Computed values

DFT-r2SCAN run on ordered Ge0.75Sn0.25(0 1 0) slab in No. 11, slab thickness 4.1 Å, H-passivated finished: electron affinity = 2.78 eV
DFT-PBEsol run on WMo2Ta2HfC6 in No. 6 finished: density of states within about 0.4 eV of the Fermi level = 0.390 states/eV per atom, energy of mixing from HfTa2Mo3C6 and HfTa2W3C6 in the Pm structure = -2.516 meV/atom
DFT-PBE run on AgW2 in No. 164 finished: calculated band gap = 0.00 eV
SevenNet-l3i5 (machine-learned potential) run on AlV3 in No. 223, Zn incorporated on the Al sublattice, on 1 of 8 sublattice sites finished: substitution energy = 0.45 eV
DFT-PBEsol run on ordered CsI0.5Br0.5 in No. 139, neutral Br vacancy defect, -0.8% biaxial strain in the (001) plane, 32-atom supercell finished: calculated widest gap near the Fermi level = 3.475 eV, calculated gap between filled and empty levels = 0.170 eV
DFT-PBE run on ordered Ga0.75Al0.25P in No. 38, neutral P vacancy defect (next to 1 Al and 3 Ga), 32-atom host supercell finished: mean outward shift of the defect site's first shell of neighbours = -0.176 Å, largest shift of a host atom = 0.240 Å
SevenNet-l3i5 (machine-learned potential) run on zinc-blende AlP in F-43m, (110) surface, 7.8 Å film finished: surface energy = 0.89 J/m2
PET-OMat-S+D3(BJ) (machine-learned potential) run on WSSe in P-3m1, sheet, 2 layers finished: cleavage energy = 0.59 J/m2
DFT-PBE run on B2 PdLi finished: density of states within about 0.2 eV of the Fermi level = 0.354 states/eV per atom, mean Fermi velocity = 7.352 10⁵ m/s
AM05 run on SrZnNF in P4/nmm, (100) surface, 3.7 Å film finished: surface energy = 0.85 J/m2
DFT-r2SCAN run on ordered ScAl1.5Ga0.5 in No. 166 finished: energy of formation = -0.57 eV/atom
LAK run on HfSiTe4(1 1 0) slab in No. 36, 3.8 Å thick film finished: ionization energy = 5.24 eV